{"formula": "NbO₈Se₂Y", "sg": "Cmce", "xc": "r²SCAN", "hydrostatic pressure coefficient of the energy gap [meV/GPa]": 17.2, "calculated band gap volume deformation potential [eV]": -1.08, "calculated slope of the minimum direct gap vs. ln(V/V_0) [eV]": -1.41, "B [GPa]": 63.0}